Computed values

indium nitride, Hg substituting for In (Hg_In), site fraction 1/18
functional: DFT (r2SCAN)
substitutional energy: 3.75 eV

CuAgGa2Se4 (space group I-4), Pd substituting for Cu (Pd_Cu), site fraction 1/4
functional: DFT (LDA)
remark: doubtful: it includes the strain energy of another functional's geometry
substitutional energy: 0.83 eV

HfZr3O8 (space group Pmm2), F substituting for O (F_O) (site 6 of 6), site fraction 1/16
functional: DFT (LDA)
substitutional energy: 1.54 eV

TaVC2 (space group R-3m), Pb substituting for Ta (Pb_Ta), site fraction 1/7
functional: DFT (LDA)
remark: doubtful: it includes the strain energy of another functional's geometry
substitutional energy: 8.99 eV

Ag5CuSn2 (space group Pm), In substituting for Sn (In_Sn) (site 2 of 2), site fraction 1/8
functional: rev-vdW-DF2
remark: doubtful: it includes the strain energy of another functional's geometry
substitutional energy: -0.39 eV

Zr3CN2 (space group P-3m1), Sc substituting for Zr (next to 6 N), 1 in 12
functional: DFT (PBEsol)
substitutional energy: -0.43 eV

NbWSSe3 (space group Pmm2), Ta substituting for Nb (Ta_Nb) (next to 4 S and 2 Se), site fraction 1/4
functional: optB88-vdW
remark: doubtful: it includes the strain energy of another functional's geometry
substitutional energy: -0.05 eV

Cd2HgSTe2 (space group P3m1), As substituting for Te (As_Te) (next to 1 Cd and 3 Hg), site fraction 1/8
functional: DFT (PBEsol)
substitutional energy: 0.82 eV